DFT results

crystal, space group, experiment, method, remark, formation energy per atom [eV per atom]
WTiTa, No. 74, -, HSE06, doubtful: it includes the strain energy of another functional's geometry, 0.0
TiSi, P4/mmm, TiSi (Pnma): formation enthalpy -164.6 kJ/mol (298 K), r2SCAN, -, 0.1
InPt2Sc, No. 123, -, PBEsol, -, -0.9
Ag3Si, No. 194, -, r²SCAN+SOC, -, 0.2
AlZnSbTe, No. 160, -, LDA, doubtful: it includes the strain energy of another functional's geometry, -0.3
Pt2Te3S, P-3m1, -, N12, doubtful: it includes the strain energy of another functional's geometry, -0.3
Ga6P3As2Sb, P-4m2, -, r2SCAN, -, -0.4
PbLaS2F, P4/nmm, -, r²SCAN+SOC, -, -2.0
CuZnHf2, No. 123, -, r2SCAN, -, -0.1
NiV2Si2, No. 71, -, AM05, doubtful: it includes the strain energy of another functional's geometry, -0.6
La3As2S, No. 164, -, revTPSS, -, -1.8
Cu2Ca2AsSb, No. 187, -, r2SCAN, -, -0.8
ZnAg2SiS2Se2, No. 5, -, MACE-MPA-0 (machine-learned potential), -, -0.4
Y3MgN, No. 221, -, LDA, -, -0.9
Ca2K2PAs, No. 99, -, rMS-RPBEl, -, -0.8
CuTi3, No. 71, -, HSE06, doubtful: it relaxed to a cell whose proportions differ from the given one's by over 8%, 0.1